Calculated properties

intermetallic YSc4Ni5 [P4/mmm, no. 123] | MACE-MPA-0 (machine-learned potential) | heat of formation -0.47 eV per atom
Pd2GeSi [Pmma] | SevenNet-l3i5 (machine-learned potential) | heat of formation -0.40 eV per atom
Hf2IrPdSi2 (hafnium iridium palladium silicide) [P21/c, no. 14] | DFT-HSE06 (remark: doubtful: it includes the strain energy of another functional's geometry) | heat of formation -1.16 eV per atom
CdAuSn [F-43m] | DFT-r2SCAN | heat of formation -0.19 eV per atom
VSn2Pt2Se10 (vanadium tin platinum selenide) [P-3m1, no. 164] | SevenNet-0 (machine-learned potential) (remark: doubtful: it includes the strain energy of another functional's geometry) | heat of formation -0.40 eV per atom
Ta3PdSi3 (tantalum palladium silicide) [C2/m, no. 12] | MACE-MPA-0 (machine-learned potential) | heat of formation -0.47 eV per atom
MoTaCN [P3m1, no. 156], ordered P3m1 structure with 6% unlike-atom pairs | vdW-DF2 (remark: doubtful: it includes the strain energy of another functional's geometry) | heat of formation -0.50 eV per atom
Ru2CoSi (ruthenium cobalt silicide) [F-43m, no. 216] | RPA@PBEsol (remark: doubtful: it includes the strain energy of another functional's geometry) | heat of formation 0.06 eV per atom
MgAl2SnO6 (magnesium aluminum tin oxide) [P-3m1, no. 164] | rev-vdW-DF2 | heat of formation -2.61 eV per atom
Cu2BeSiTeSe3 [Pm, no. 6] | DFT-r2SCAN (remark: doubtful: it includes the strain energy of another functional's geometry) | heat of formation -0.30 eV per atom
TaV2CrN4 (tantalum vanadium chromium nitride) [R3m, no. 160] | PET-OMat-S (machine-learned potential) | heat of formation -0.86 eV per atom
intermetallic AgPd4Sn [F-43m, no. 216] | rMS-RPBEl | heat of formation -0.09 eV per atom
intermetallic MoWRu2Co4 [Amm2, no. 38] | MACE-MPA-0 (machine-learned potential) | heat of formation -0.02 eV per atom
HfIr2VO8 (hafnium iridium vanadium oxide) [C222, no. 21] | DFT-PBEsol | heat of formation -1.77 eV per atom
Ti5Pt4NiGe5 (titanium platinum nickel germanide) [R3m, no. 160] | DFT-r2SCAN | heat of formation -0.92 eV per atom
intermetallic Sr4Ni3PtIn4 [Pm, no. 6] | DFT (LDA) (remark: doubtful: it includes the strain energy of another functional's geometry) | heat of formation -0.33 eV per atom